DFT results

r²SCAN+rVV10 predicts that wurtzite-structure GaN with 4.17% of its cation sites occupied by La (stress-free, one quasi-random Ga46La2N48 cell, uniform polarization reversal through the layered hexagonal structure) has a mean anion displacement relative to the cations of 1.282 Å and an effective charge per anion over the polarisation reversal path of -2.97 e.
r²SCAN+rVV10 predicts that polar orthorhombic (Pca21) HfO2 with Nb on 6.25% of the cation sites and N on 3.12% of the anion sites (stress-free, one quasi-random Hf30Nb2O62N2 cell, uniform polarization reversal through the tetragonal structure) (remark: the tetragonal structure is distorted) has a mean anion displacement relative to the cations of 0.566 Å and an effective charge per anion over the polarisation reversal path of -1.95 e.
r²SCAN+rVV10 gives scandium-doped Hf0.5Zr0.5O2 in the polar Pca2_1 phase, Sc on 6.25% of cation sites with compensating V_O on 1.56% of O sites ((111) film at 0% biaxial strain, one quasi-random Hf15Zr15Sc2O63 cell, uniform polarization reversal through the tetragonal structure) a mean anion displacement relative to the cations of 0.543 Å and an effective charge per anion over the polarisation reversal path of -1.96 e.
r²SCAN+rVV10 predicts that Pca2₁ ZrO2 with Y on 3.12% and Ta on 3.12% of the cation sites (stress-free, one quasi-random Zr30YTaO64 cell, uniform polarization reversal with the polar and spacer layers swapping roles) has a mean anion displacement relative to the cations of 0.573 Å and an effective charge per anion over the polarisation reversal path of -1.97 e.